Computed values

* C [No. 227], substitutional O atom (OC), charge +1, 1 unpaired electron, no free-carrier scattering, 1e20 defects/cm³: PBEsol (partly with r2SCAN force constants) + T-matrix and Boltzmann transport (remark: the same calculation in r2SCAN missed its lab check on dopants that give free carriers; leaves out scattering by the defect's spin or reorientation; from a small supercell, whose images affect the defect strongly) relative lowering of the 300 K lattice thermal conductivity 63 %, additional thermal resistivity at room temperature 0.74 m K/kW
* rutile SnO2 [P42/mnm], vacancy on O's site, neutral, 1e20 defects/cm³, averaged over directions: PBEsol (partly with r2SCAN force constants) + T-matrix and Boltzmann transport (remark: the same calculation in r2SCAN missed its lab check; a lower structure may have been missed; this charge state may not be the stable one) relative lowering of the 300 K lattice thermal conductivity 42 %, additional thermal resistivity at room temperature 19 m K/kW
* GaN, Nb dopant on a Ga site (NbGa), charge +2, no free-carrier scattering, 1e20 defects/cm³, averaged over directions: PBEsol (partly with r2SCAN force constants) + T-matrix and Boltzmann transport (remark: the same calculation in r2SCAN missed its lab check on dopants that give free carriers; the defect's scattering is probably a little low; from a small supercell, whose images affect the defect strongly) relative lowering of the 300 K lattice thermal conductivity 36 %, additional thermal resistivity at room temperature 2.5 m K/kW
* 4H-SiC [No. 186], O dopant on a C site (OC), 4H polytype, hexagonal (h) C site, charge +2, no free-carrier scattering, 1e20 defects/cm³, averaged over directions: PBEsol (partly with r2SCAN force constants) + T-matrix and Boltzmann transport (remark: the same calculation in r2SCAN missed its lab check on dopants that give free carriers; the defect's scattering is probably a little low) relative lowering of the 300 K lattice thermal conductivity 43 %, additional thermal resistivity at room temperature 1.7 m K/kW
* ZnInGaO4 [No. 160], Fe dopant on a Zn site (FeZn), ordered model, charge +1, 5 unpaired electrons, no free-carrier scattering, 1e20 defects/cm³, averaged over directions: r2SCAN + T-matrix and Boltzmann transport (remark: this method missed its lab check on dopants that give free carriers; the defect's scattering is probably a little low; leaves out scattering by the defect's spin or reorientation; the real, disordered material conducts heat much less well; probably a little high, from the phonon mesh) relative lowering of the 300 K lattice thermal conductivity 4.1 %, additional thermal resistivity at room temperature 1.7 m K/kW
* bixbyite In2O3, Au dopant on an In site (AuIn), S6-symmetric In site, charge +2, no free-carrier scattering, 1e20 defects/cm³: PBEsol (partly with r2SCAN force constants) + T-matrix and Boltzmann transport (remark: the same calculation in r2SCAN missed its lab check on dopants that give free carriers; the defect's scattering is probably a little low) relative lowering of the 300 K lattice thermal conductivity 9.4 %, additional thermal resistivity at room temperature 8.1 m K/kW
* Ge, interstitial H atom (H_i), charge -1, no free-carrier scattering, 1e20 defects/cm³: PBEsol (partly with r2SCAN force constants) + T-matrix and Boltzmann transport (remark: the same calculation in r2SCAN missed its lab check on dopants that give free carriers; from a small supercell, whose images affect the defect strongly; the host's gap nearly or wholly closes in this functional; sensitive to a small gap between the defect's levels) relative lowering of the 300 K lattice thermal conductivity 25 %, additional thermal resistivity at room temperature 6.8 m K/kW
* β-Ga2O3, As dopant on a Ga site (AsGa), octahedral Ga site, neutral, 1e20 defects/cm³, averaged over directions: HSE06 (partly with r2SCAN force constants) + T-matrix and Boltzmann transport (remark: the same calculation in r2SCAN missed its lab check; probably a little high, from the phonon mesh) relative lowering of the 300 K lattice thermal conductivity 11 %, additional thermal resistivity at room temperature 7.3 m K/kW
* InAs, Al dopant on an In site (AlIn), neutral, 1e20 defects/cm³: PBEsol (partly with r2SCAN force constants) + T-matrix and Boltzmann transport (remark: the same calculation in r2SCAN missed its lab check; the host's gap nearly or wholly closes in this functional) relative lowering of the 300 K lattice thermal conductivity 23 %, additional thermal resistivity at room temperature 14 m K/kW
* AlN, Re dopant on an Al site (ReAl), neutral, 1e20 defects/cm³, averaged over directions: PBEsol (partly with r2SCAN force constants) + T-matrix and Boltzmann transport (remark: the same calculation in r2SCAN missed its lab check) relative lowering of the 300 K lattice thermal conductivity 71 %, additional thermal resistivity at room temperature 7.8 m K/kW
* Si, interstitial Pt atom (Pt_i), neutral, 1e20 defects/cm³: r2SCAN + T-matrix and Boltzmann transport (remark: this method missed its lab check; rough, as an atom is too loosely held to be harmonic) relative lowering of the 300 K lattice thermal conductivity 69 %, additional thermal resistivity at room temperature 14 m K/kW
* MgO, Au dopant on a Mg site (AuMg), charge -1, no free-carrier scattering, 1e20 defects/cm³: PBEsol (partly with r2SCAN force constants) + T-matrix and Boltzmann transport (remark: the same calculation in r2SCAN missed its lab check on dopants that give free carriers; the defect's scattering is probably a little low; may not be converged in the phonon mesh) relative lowering of the 300 K lattice thermal conductivity 32 %, additional thermal resistivity at room temperature 8.9 m K/kW